DFT (r2SCAN) predicts that tetragonal ZrWSi (P4/nmm, No. 129) has a ΔHf of -0.58 eV per atom.

band alignment (HSE06, as a correction to r2SCAN+rVV10) predicts that the (101) tetragonal Li2ZnSiSe4 surface (I-42m, No. 121) (against: water) (remark: about 1.9 eV more on a face of like energy) has a HSE06 driving force for photocatalytic H₂ evolution at pH 7 of 0.49 eV.

learned potential, on a structure that it relaxed and DFT didn't gives the (0001) hexagonal Mo3Ge2N2 surface (P-6m2, No. 187) a CO adsorption energy from a machine learning potential (structure relaxed with that potential, not DFT) of -0.10 eV.

DFT (r2SCAN) predicts that orthorhombic Mn2Fe3Si3 (Cmcm, No. 63) has a maximum local magnetic moment of 3.28 μB, a μ_0M_s of 1.44 T, a spin polarization ratio at the Fermi energy (absolute value) of 37 % and an energy change from FM to the most stable non-FM ordering of 30 meV per magnetic atom.

DFT (r2SCAN) predicts that Ti2TaRe2Au2 (I4/mmm) has a V/N of 16.1 Å³ per atom.

DFT (r2SCAN) predicts that TiAl2Ge (I4/mmm) has a V/N of 15.5 Å³ per atom.

DFT (r2SCAN) predicts that hexagonal Ag3Zr2O6 (P63/mcm, No. 193) has a mass density of 5.29 g/cm^3, a cohesive energy of 5.34 eV per atom and a DOS at EF of 0.433 per eV per atom.

DFT (r2SCAN) predicts that tetragonal Mn2Pd (I4/mmm, No. 139) has a maximum local magnetic moment of 3.97 μB, a μ_0M_s of 0.00 T, a spin polarization ratio at the Fermi energy (absolute value) of 0.00 % and an energy change from FM to the most stable non-FM ordering of -269 meV per magnetic atom.

r2SCAN+rVV10 gives CoSbSe (P213) a magnetic moment per atom of 0.00 μB/atom.

G₀W₀@r2SCAN, with the vacuum from r2SCAN gives the (001) surface of BaTe3O9 (P21/m) a G0W0 ionization potential of 7.34 eV and a G0W0 electron affinity of 3.51 eV.

hybrid DFT (HSE06) predicts that tetragonal CaHgMo2O8 (I-4, No. 82) has a calculated band gap of 3.30 eV.

DFT (r2SCAN) gives tetragonal BaAg2SiS4 (I-42m, No. 121) a ΔHf of -1.07 eV per atom.

DFT (LDA) predicts that orthorhombic Ni3In2Sb (Immm, No. 71) has a bulk modulus B0 of 137 GPa.

DFT (r2SCAN) predicts that the (001) monoclinic Ba4V2O8Te surface (C2/m, No. 12) has an ionization potential (IP) of 5.99 eV.

RPBE gives the (023) surface of Fe6Ga5 (C2/m) a ΔE_O (RPBE) of -0.54 eV.

r2SCAN+D4 predicts that Pt2B (P-3m1) has a mass density of 17.00 g/cm^3, an E_hull (compound itself excluded from the hull) of 102 meV per atom and a DOS at EF of 0.29 per eV per atom.